Simulation summary

Task: estimate the hybrid DFT (HSE06) result for Mg on Al's site next to a vacancy of O in α-Al2O3 [R-3c] (charge 0, spin 1/2, about C1 symmetry, nucleus: O with 4 Al at 1.87 to 1.98 Å, 3.26 Å from the atom with the most spin).
Answer: ¹⁷O HFC principal value Aii (lowest in magnitude) -25.5 MHz, principal component of A(¹⁷O) with the second-largest magnitude -25.6 MHz, ¹⁷O A-tensor eigenvalue of largest magnitude -42.0 MHz and core-polarization contribution to the ¹⁷O isotropic hyperfine coupling constant 3.84 MHz